Simulation summary

formula, space group, case, method, remark, result
amorphous InGaZnO4 with a low mass density of 5.24 g cm⁻³, -, "O atom (neighbours Ga at 1.84 Å (which has 4 O), Ga at 1.96 Å (5 O), In at 2.11 Å (5 O); 2.43 Å from the defect) at an O vacancy (charge +2; the missing O was bonded to 1 In, 1 Ga and 1 Zn; nearest metals In at 2.5 Å, Zn at 2.7 Å, Ga at 2.8 Å, Zn at 3.0 Å and In at 3.1 Å), smeared by 1 eV, energy axis anchored to the peak position measured for ZnO", r2SCAN with half a core hole, not checked against measurements; a learned potential made the glass, peak cross-section of the O K-edge absorption (1st of 4 peaks) 1.11 Mb; peak cross-section of the O K-edge absorption (2nd of 4 peaks) 1.18 Mb; peak cross-section of the O K-edge absorption (3rd of 4 peaks) 0.50 Mb; peak cross-section of the O K-edge absorption (4th of 4 peaks) 0.48 Mb
P-substituted Ru(0001) (one host atom replaced in the top layer), -, -, RPBE on rescaled rev-vdW-DF2 geometries, the same calculation in rev-vdW-DF2 missed its lab check on pure metals, "substitution energy (P taken from gaseous PH3 minus 3/2 H2, Ru returned to solid Ru) -1.16 eV; segregation energy (from the like site 4.2 Å deep, negative if this site is favored) -1.89 eV"
"single Rh adatom at an A-type step on Rh(111) with 50% Ru in the edge row, at every other site", -, -, r2SCAN+rVV10, the slab's magnetism may be an artefact; the added element's arrangement is assumed, energy at the step's foot relative to the terrace -1.263 eV
alpha-quartz SiO2, P3221, "interstitial C, charge -1, spin 1/2, about C1 symmetry", PBEsol on HSE06 geometries, -, net spin on all the C atoms 0.57 electrons; net spin on all the O atoms 0.34 electrons; net spin on all the Si atoms 0.10 electrons
hydroxyl-covered monoclinic HfO2(-111) with OH densities of 2.3 nm⁻² (terminal) and 2.3 nm⁻² (bridging), -, "C atom (in C13H17HfO; bonded to 3 C and Hf; one of 2 alike) of the adsorbed product of the step O-H* + Hf(MeCp)2Me(OMe) → O-Hf(MeCp)2(OMe)* + CH4, surface coverage 0.76 nm⁻²", r2SCAN ΔSCF on r2SCAN+rVV10 geometries, not checked against measurements; the product may have lower forms, core-level C 1s binding-energy shift (relative to C bonded to 3 C and Hf in gaseous Hf(MeCp)2Me(OMe)) -0.05 eV; initial-state part of the C 1s shift (relative to C bonded to 3 C and Hf in gaseous Hf(MeCp)2Me(OMe)) 0.86 eV; final-state (screening) part of the C 1s shift (relative to C bonded to 3 C and Hf in gaseous Hf(MeCp)2Me(OMe)) -0.91 eV
Cl-covered Si(001)-2×1, -, "reaction SiH4(g) + Cl* → SiH3* + HCl(g) (exchange with a surface group; the two bonds swap partners) at a surface Si atom, 2.36 nm² cell", RPBE//r2SCAN+rVV10, not checked against measurements, adsorption energy before reaction (negative if bound) 0.12 eV
α-Al2O3, R-3c, "interstitial H next to interstitial H, charge -1, spin 1/2, about C1 symmetry, nucleus: H with 2 Al at 1.91 to 1.94 Å and 6 O at 2.01 to 2.05 Å, part of the defect and with the most spin", HSE06 hybrid DFT, this charge is never the stable one, isotropic ¹H hyperfine coupling a 1413 MHz; axial ¹H hyperfine coupling b (A∥ = a + 2b) 8.31 MHz; net spin on the atom (in its Voronoi cell) 0.656 electrons; net s spin on the atom (in its PAW sphere) 0.367 electrons; net p spin on the atom (in its PAW sphere) 0.001 electrons
MoSi2, I4/mmm, "cleavage on the (111) plane, C11b structure, cut between atomic planes 0.37 Å apart, with Si outermost on both sides", PBEsol on rescaled r2SCAN geometries, not checked against measurements, "relaxed work of separation (both faces together, in the 1×1 cell) 5.35 J/m²; rigid work of separation (both faces together, unrelaxed) 5.66 J/m²; peak traction (in rigid separation, estimated at r2SCAN's peak opening) 39.9 GPa"
gaseous HfHCl2, -, name: dichlorohydridohafnium, ωB97X-D3(BJ), -, Hirshfeld charge on the Hf atom 0.58 e; Hirshfeld charge on the H atom -0.18 e; Hirshfeld charge on each Cl atom -0.20 e; Hirshfeld spin population on the Hf atom 0.95; Hirshfeld spin population on the H atom 0.01; Hirshfeld spin population on each Cl atom 0.02
the reaction SiH2F* → SiHF* + H* on Mo(321), -, -, non-spin-polarized r2SCAN+rVV10//rev-vdW-DF2 in VASP, the same calculation in rev-vdW-DF2 missed its lab check; these minima needn't be the lowest, forward barrier from the local minimum just before the transition state 0.070 eV; reverse barrier from the local minimum just after the transition state 0.454 eV
AbC AcB-stacked antiparallel bilayer HfS2, -, "biaxially strained by +4%, stacking written from the bottom layer up, anion sites capitalized", HSE06 on r2SCAN+rVV10 geometries, not checked against measurements, valence band maximum relative to the vacuum above (at 0.29 of the way from Γ to K) -7.141 eV; share of the valence band maximum on layer 1 from the bottom 49 %; share of the valence band maximum on layer 2 from the bottom 51 %; conduction band minimum relative to the vacuum above (at M) -4.775 eV; share of the conduction band minimum on layer 1 from the bottom 59 %; share of the conduction band minimum on layer 2 from the bottom 41 %
bare cobalt (0001) substrate, -, "gain peak (mostly the wag of CH2 bonded to C and S) in the infrared difference spectrum (after less before, reacting groups only, field normal to the surface, 20 cm-1 line width) of the step EtSH → SEt* + H* (EtSH dissociates at a bond to H), 0.8 nm² surface cell", r2SCAN+rVV10, such values missed their lab check in r2SCAN+rVV10; the product may have lower forms, harmonic wavenumber 1240 cm-1
a-Ga-Zn-O (cation ratio Ga:Zn = 2:1), -, "O atom (bonded to 2 Ga and 1 Zn at 1.85 to 1.98 Å), pristine, quenched model 1", r2SCAN meta-GGA, such values missed their lab check; a learned potential made the glass, quadrupole coupling C_Q of ¹⁷O 4.19 MHz; field-gradient asymmetry η 0.72
CH2N(CH2)CH2C(CH2)O(ads) → CH2C(CH2)O(ads) + CH2NCH2(ads) on Cu(111), -, -, RPBE//rev-vdW-DF2, -, activation barrier from the adsorbed reactant 1.03 eV